Task: estimate the DFT (r2SCAN) result for scheelite-type samarium(III) arsenate (600 K).
Answer: phonon frequency below which 50% of the heat is carried for a grain size of 100 nm 85 cm-1 and phonon frequency below which 90% of the heat is carried for a grain size of 100 nm 261 cm-1

Task: estimate the DFT (r2SCAN) result for Rb4MgF6 [R-3c] (300 K).
Answer: phonon frequency below which 50% of the heat is carried for a grain size of 100 nm 45 cm-1 and phonon frequency below which 90% of the heat is carried for a grain size of 100 nm 177 cm-1